Calculated properties

formula & space group & experiment & method & result \\
\hline
AgPdIrO$_{4}$ & No. 74 & - & r2SCAN & ⟨V$_{Bader}$⟩(Ag) 18.7 Å3; ⟨V$_{Bader}$⟩(Pd) 16.3 Å3; ⟨V$_{Bader}$⟩(Ir) 12.0 Å3; ⟨V$_{Bader}$⟩(O) 11.0 Å3 \\
Y$_{6}$SbP$_{2}$Te$_{3}$ & No. 12 & - & r2SCAN+rVV10 & cell volume per atom 26.9 Å^3/atom \\
Hf4NbRu5 & P4/mmm & - & r2SCAN & Hf 5d contribution to N(E$_{F}$) in states per eV per Hf atom 0.17; Nb 4d contribution to N(E$_{F}$) in states per eV per Nb atom 1.00; Ru 4d contribution to N(E$_{F}$) in states per eV per Ru atom 0.42 \\
Li4CuCo5O12 & C2 & - & r2SCAN+U & cell volume per atom 9.0 Å^3/atom \\
FrPaCl$_{6}$ & No. 166 & - & r2SCAN+rVV10 & density ρ 3.97 g/cm3 \\
Na2LaPaS4 & P2/m & - & r2SCAN & formation energy per atom -1.89 eV per atom \\
YPtCuIn & No. 216 & - & r2SCAN & R at λ = 450 nm 27 %; R at λ = 550 nm 58 %; R at λ = 633 nm 67 %; R at λ = 650 nm 70 % \\
Eu$_{2}$ZnCoO$_{2}$Se$_{2}$ & No. 156 & - & r2SCAN & NN Co–O separation 1.89 angstrom; NN Zn–O separation 1.90 angstrom; NN Eu–O separation 2.34 angstrom; NN Co–Se separation 2.44 angstrom; NN Zn–Se separation 2.48 angstrom \\
Ba$_{2}$Pt$_{4}$In$_{3}$Bi & No. 115 & - & r2SCAN & Ba 5p orbital occupancy per atom 6.0; E$_{F}$-referenced center of mass of the occupied Ba 5p partial DOS -13.57 eV; Pt 5d orbital occupancy per atom 9.2; E$_{F}$-referenced center of mass of the occupied Pt 5d partial DOS -2.94 eV; In 5s orbital occupancy per atom 1.4; E$_{F}$-referenced center of mass of the occupied In 5s partial DOS -5.65 eV \\
LaCoIrGe2 & I-4m2 & - & r2SCAN & average QTAIM charge of La 1.58 e; average QTAIM charge of Co -0.04 e; average QTAIM charge of Ir -1.14 e; average QTAIM charge of Ge -0.20 e \\
Pd$_{2}$Te$_{3}$ & No. 148 & - & r2SCAN & NN Pd–Te separation 2.71 angstrom \\
Sr$_{4}$PdBi$_{2}$Sb$_{2}$ & No. 12 & - & r2SCAN+rVV10 & absolute value of eQV_zz/h at the palladium nucleus 329 MHz; highest nuclear quadrupole resonance frequency of palladium 97.2 MHz; zz component of the Bi electric-field-gradient tensor in its principal axis system -105 ×10²¹ V/m²; asymmetry parameter of the electric field gradient at Bi 0.08; absolute value of eQV_zz/h at the bismuth nucleus 1070 MHz; highest nuclear quadrupole resonance frequency of bismuth 178 MHz \\
barite-type calcium sulfate & - & - & r2SCAN & S 3p orbital occupancy per atom 1.2; band center ε_3p − E$_{VBM}$ of occupied S states -6.04 eV; O 2p orbital occupancy per atom 5.0; band center ε_2p − E$_{VBM}$ of occupied O states -2.75 eV \\
Rb$_{3}$Ce$_{2}$HfSe$_{6}$ & No. 12 & - & r2SCAN+rVV10 & NN Hf–Se separation 2.74 angstrom; NN Ce–Se separation 2.99 angstrom; NN Rb–Se separation 3.34 angstrom \\
C18H14N2O & C2/c & - & r2SCAN+rVV10 shifted to the HSE06 gap & RI (long-wavelength limit) 2.01; ε$_{∞}$ 4.04; refractive index at 589 nm 2.28; birefringence in the long-wavelength limit 0.786; birefringence value (Δn) at λ = 589 nm 1.306; direct-transition absorption onset at α = 1 × 10⁴ cm⁻¹ 2.65 eV \\
CaMgSn & No. 189 & - & r2SCAN & elastic tensor component C$_{11}$ 90.8 GPa; elastic tensor component C$_{12}$ 17.9 GPa; elastic tensor component C$_{13}$ 23.0 GPa; elastic tensor component C$_{33}$ 92.9 GPa; elastic tensor component C$_{44}$ 40.4 GPa \\
LiTlSrBr$_{4}$ & No. 11 & - & r2SCAN+rVV10 & NN Li–Br separation 2.44 angstrom; NN Sr–Br separation 3.05 angstrom; NN Tl–Br separation 3.21 angstrom \\
Sc$_{2}$AlGe$_{2}$ & No. 71 & - & r2SCAN & bare conduction-electron plasma energy E$_{p}$ 4.71 eV; minimum Drude plasma frequency over polarization directions 3.24 eV; lowest plasmon energy 15.74 eV; solar absorptance at zero transmittance 46 %; visible light transmittance of a 10 nm film 26 %; width of the hyperbolic region 0.00 eV \\
Nb$_{2}$Ru$_{3}$Al & No. 123 & - & r2SCAN & formation energy per atom -0.51 eV per atom \\
YPdIn$_{2}$ & No. 63 & - & r2SCAN & R at λ = 450 nm 52 %; R at λ = 550 nm 51 %; R at λ = 633 nm 56 %; R at λ = 650 nm 57 % \\
K$_{2}$TcBr$_{2}$F$_{4}$ & No. 12 & - & r2SCAN & formation energy per atom -2.29 eV per atom \\
double perovskite Sr$_{2}$InSbO$_{6}$ & - & Sr2InSbO6 (cubic, Fm-3m): density = 6.34 g/cm³ & r2SCAN & G-modulus 75.8 GPa; modulus of elasticity 195 GPa; Poisson's ratio 0.29; density ρ 6.30 g/cm3; inverse volume compressibility 153 GPa; universal anisotropy factor A$_{U}$ 0.05 \\
Cs3AcSb2Te6 & C2/m & - & r2SCAN+rVV10 & band center ε_5s − E$_{VBM}$ of occupied Sb states -8.05 eV; Sb 5p orbital occupancy per atom 2.6; Te 5s orbital occupancy per atom 1.8; band center ε_5s − E$_{VBM}$ of occupied Te states -10.02 eV; Te 5p orbital occupancy per atom 4.7; band center ε_5p − E$_{VBM}$ of occupied Te states -1.39 eV \\
Mg$_{2}$Co$_{2}$In & No. 127 & - & r2SCAN & cell volume per atom 16.9 Å^3/atom \\
MgPd4Ag4 & I4/mmm & - & r2SCAN & elastic tensor component C$_{11}$ 210 GPa; elastic tensor component C$_{12}$ 71.3 GPa; elastic tensor component C$_{13}$ 109 GPa; elastic tensor component C$_{33}$ 165 GPa; elastic tensor component C$_{44}$ 60.0 GPa; elastic tensor component C$_{66}$ 23.8 GPa \\
LaPt4Sn2 & I4/mcm & - & r2SCAN & La 5d contribution to N(E$_{F}$) in states per eV per La atom 0.37; La 4f contribution to N(E$_{F}$) in states per eV per La atom 0.050; Pt 5d contribution to N(E$_{F}$) in states per eV per Pt atom 0.21; Sn 5s contribution to N(E$_{F}$) in states per eV per Sn atom 0.062; Sn 5p contribution to N(E$_{F}$) in states per eV per Sn atom 0.30 \\
Ag$_{2}$In & No. 63 & - & r2SCAN & interband part of Im ε(ω) at a photon energy of 0.5 eV 28; interband part of Im ε(ω) at a photon energy of 0.75 eV 33; interband part of Im ε(ω) at a photon energy of 1 eV 21; interband part of Im ε(ω) at a photon energy of 1.25 eV 15; interband part of Im ε(ω) at a photon energy of 1.5 eV 14; interband part of Im ε(ω) at a photon energy of 2 eV 16 \\
RbTi$_{2}$Br$_{6}$ & No. 12 & - & r2SCAN+U+rVV10 & titanium site moment 1.26 Bohr magnetons \\
NbVF6 & P-1 & - & r2SCAN+U & Curie temp. 45 K; MFA critical temperature T$_{c}$ 70 K; Curie-Weiss temperature θ$_{CW}$ 38 K; total magnon bandwidth W$_{mag}$ 53 meV; magnon stiffness constant D 33 meV Å²; magnetic exchange stiffness (A$_{ex}$) 0.46 pJ/m \\
barium titanium sulfide & No. 36 & - & r2SCAN & zz component of the Ba electric-field-gradient tensor in its principal axis system 5.13 ×10²¹ V/m²; asymmetry parameter of the electric field gradient at Ba 0.18; absolute value of eQV_zz/h at the barium nucleus 29.2 MHz; highest nuclear quadrupole resonance frequency of barium 14.7 MHz; zz component of the Ti electric-field-gradient tensor in its principal axis system -2.55 ×10²¹ V/m²; asymmetry parameter of the electric field gradient at Ti 0.79 \\
HfZr5C4 & C2/m & - & r2SCAN & L* (CIELAB colour) 70; a* coordinate in CIELAB color space 5; b* value 2; metric chroma C*$_{ab}$ 6 \\
Fe2Ni2Pd3 & C2/m & - & r2SCAN & elastic tensor component C$_{46}$ 2.3 GPa \\